First-principles data

K2SnSeTe [P21/m]
functional: MS2
refractive index at 589 nm: 2.439
absorption index k at 589 nm: 0.434
refractive index at 193 nm: 1.258
absorption index k at 193 nm: 1.323

Mg₂Pd₆B [Fm-3m]
functional: HSE03
DOS within ~0.2 eV of E_F: 0.186 states/eV per atom

YSc2GaN4 [Pmmm]
functional: PET-OMat-S (machine-learned potential)
lowest zone-center optical phonon frequency (negative if imaginary): -136.3 cm-1

Pd₃NiAu₂ [P4/mmm], spins alternating (110) planes
functional: MS-PBEl
calculated band gap E_g: 0.00 eV

Nb₄Ni₃Ir₅ [Pm]
functional: r²SCAN
V/N: 14.7 Å³/atom

Ta₃VO₈ [I-42m]
functional: r²SCAN+D3(BJ)-ATM
remark: doubtful: it includes the strain energy of another functional's geometry
formation enthalpy: -2.76 eV/atom

Ti₂ZrMoSe₈ [C2/m]
functional: r²SCAN+rVV10
formation enthalpy: -1.14 eV/atom

ScInAl₂O₆ [Cm]
functional: r²SCAN
calculated band gap E_g: 4.01 eV